When an O atom (bonded to 1 In, 1 Ga and 1 Zn; 3.31 Å from the defect) at interstitial H (charge -1; as H on metal; nearest metals Ga at 1.6 Å, Ga at 2.0 Å, In at 2.6 Å, Zn at 3.5 Å and Zn at 3.5 Å) in a-InGaZnO₄ model prepared by cooling at 270 K/ps is calculated with r2SCAN (remark: not checked against measurements; a learned potential made the glass; usually not the lowest form at this charge; without the cell's charged background, about 0.2 eV higher per unit of positive charge; with the core hole its sign may differ), the O 1s binding energy shift in the initial-state approximation, relative to the O mean in the pristine film is -0.41 eV and the O 1s binding energy shift in the initial-state approximation, relative to the same atom without the defect is -0.01 eV. We ran PBEsol on the band of the C-C stretch of CH3 bonded to C (mixed with the N-C stretch of CH3 bonded to N; one mode per cell) at the reacting site before the step O-H* + O-Hf(NEtMe)3* → (O)2Hf(NEtMe)2* + HNEtMe (earlier: Hf(NEtMe)4 binds at O-H and loses NEtMe as HNEtMe) on amorphous SiO₂ slab bearing 4.1 OH per square nanometer of surface (lateral cell size 1.5 nm²) (remark: such values missed their lab check in r2SCAN+rVV10; one small patch, and a learned potential made the glass) and found that its band position (harmonic approximation) is 1026 cm⁻¹. We ran r2SCAN+rVV10//rev-vdW-DF2 on the reaction Ru(EtCp)(dmpd)* → Ru(CH3C(CH2)CC(CH2)CH3)(EtCp)* + H* on Ru(10-11) (dmpd: 2,4-dimethylpentadienyl) (remark: the same calculation in rev-vdW-DF2 missed its lab check) and found that its activation energy from the adsorbed reactant is 0.92 eV and its ETS − E(gas-phase reactant) is -1.37 eV.